DFT results

[HSE06] Zn on Hf's site near the interface of amorphous HfO2 on amorphous InGa3Zn2O8, 1.3 Å into the amorphous HfO2 from interface 2, at a site bonded to 6 O (remark: one site in one model; a metastable level; this method missed its lab check): vertical charge transition level above the VBM of amorphous InGa₃Zn₂O₈ (charge 0 → -1) = 2.48 eV, relaxation energy after the vertical transition from charge 0 to -1 = 1.27 eV, ΔQ (0/-1) = 4.1 amu^½ Å